We ran phonons alone in r2SCAN, at 300 K on cubic Li2PtAl in F-43m and found that its electron λ_mfp (300 K, r2SCAN) is 12.9 nm.
When NiAs-type PtSb in P63/mmc is calculated with phonons alone in r2SCAN, at 300 K, the electron λ_mfp (300 K, r2SCAN) is 6.6 nm.
When hexagonal TaP in P-6m2 is calculated with phonons alone in r2SCAN, at 300 K, the electron λ_mfp (300 K, r2SCAN) is 26.7 nm.
When rhombohedral Y2B3H in R-3m is calculated with phonons alone in r2SCAN, at 300 K, the electron λ_mfp (300 K, r2SCAN) is 6.8 nm.
We ran phonons alone in r2SCAN, at 300 K on rhombohedral Sc2PS in R-3m and found that its electron λ_mfp (300 K, r2SCAN) is 9.4 nm.
We ran phonons alone in r2SCAN, at 300 K on rhombohedral Y3Ga2As2 in R-3m and found that its electron λ_mfp (300 K, r2SCAN) is 9.4 nm.
When tetragonal SrPdH in P4/mmm is calculated with phonons alone in r2SCAN, at 300 K, the electron λ_mfp (300 K, r2SCAN) is 16.6 nm.
We ran phonons alone in r2SCAN, at 300 K on tetragonal ScNiAl5 in P4/mmm and found that its electron λ_mfp (300 K, r2SCAN) is 16.9 nm.
When CsRhGe in P4/nmm is calculated with phonons alone in r2SCAN, at 300 K, the electron λ_mfp (300 K, r2SCAN) is 10.4 nm.
When C15 MgZn2 in Fd-3m is calculated with phonons alone in r2SCAN, at 300 K, the electron λ_mfp (300 K, r2SCAN) is 24.2 nm.
When hexagonal Pt2InSb in P-6m2 is calculated with phonons alone in r2SCAN, at 300 K, the electron λ_mfp (300 K, r2SCAN) is 11.8 nm.
When tetragonal YNb7Zn2 in P4/mmm is calculated with phonons alone in r2SCAN, at 300 K, the electron λ_mfp (300 K, r2SCAN) is 1.5 nm.
We ran phonons alone in r2SCAN, at 300 K on tetragonal Lu2Ru in I4/mmm and found that its electron λ_mfp (300 K, r2SCAN) is 17.8 nm.
We ran phonons alone in r2SCAN, at 300 K on tetragonal MgIn in P4/mmm and found that its electron λ_mfp (300 K, r2SCAN) is 15.8 nm.
When ZrBeC in P-6m2 is calculated with phonons alone in r2SCAN, at 300 K, the electron λ_mfp (300 K, r2SCAN) is 57.1 nm.
We ran phonons alone in r2SCAN, at 300 K on hexagonal MgBeSi in P6_3/mmc and found that its electron λ_mfp (300 K, r2SCAN) is 14.8 nm.
When orthorhombic ScNiSn in Pnma is calculated with phonons alone in r2SCAN, at 300 K, the electron λ_mfp (300 K, r2SCAN) is 6.4 nm.
When orthorhombic Zr2Be2SiB in Pmmn is calculated with phonons alone in r2SCAN, at 300 K, the electron λ_mfp (300 K, r2SCAN) is 11.6 nm.
We ran phonons alone in r2SCAN, at 300 K on cubic Li2ZnGa in F-43m and found that its electron λ_mfp (300 K, r2SCAN) is 15.4 nm.
When Hf2CN in R-3m is calculated with phonons alone in r2SCAN, at 300 K, the electron λ_mfp (300 K, r2SCAN) is 9.9 nm.
We ran phonons alone in r2SCAN, at 300 K on tetragonal MgRhH2 in P4/mmm and found that its electron λ_mfp (300 K, r2SCAN) is 21.3 nm.
When LiNi2Al4 in R-3m is calculated with phonons alone in r2SCAN, at 300 K, the electron λ_mfp (300 K, r2SCAN) is 15.1 nm.
When orthorhombic LaSiH in Cmcm is calculated with phonons alone in r2SCAN, at 300 K, the electron λ_mfp (300 K, r2SCAN) is 12.8 nm.
We ran phonons alone in r2SCAN, at 300 K on cubic NiAl in P2_13 and found that its electron λ_mfp (300 K, r2SCAN) is 13.6 nm.
We ran phonons alone in r2SCAN, at 300 K on L12 TiIr3 in Pm-3m and found that its electron λ_mfp (300 K, r2SCAN) is 7.7 nm.
We ran phonons alone in r2SCAN, at 300 K on LiRhIn2 in Fm-3m and found that its electron λ_mfp (300 K, r2SCAN) is 11.3 nm.
We ran phonons alone in r2SCAN, at 300 K on cubic LiNiRhGe in F-43m and found that its electron λ_mfp (300 K, r2SCAN) is 18.6 nm.
When rhombohedral LuYSb2 in R-3m is calculated with phonons alone in r2SCAN, at 300 K, the electron λ_mfp (300 K, r2SCAN) is 33.5 nm.
When orthorhombic Th2B3C2 in Cmmm is calculated with phonons alone in r2SCAN, at 300 K, the electron λ_mfp (300 K, r2SCAN) is 8.7 nm.
We ran phonons alone in r2SCAN, at 300 K on tetragonal AcOsN2 in P4/mmm and found that its electron λ_mfp (300 K, r2SCAN) is 16.0 nm.
We ran phonons alone in r2SCAN, at 300 K on cubic BaHg in Pm-3m and found that its electron λ_mfp (300 K, r2SCAN) is 6.6 nm.
We ran phonons alone in r2SCAN, at 300 K on hexagonal KBaAu4 in P6/mmm and found that its electron λ_mfp (300 K, r2SCAN) is 13.7 nm.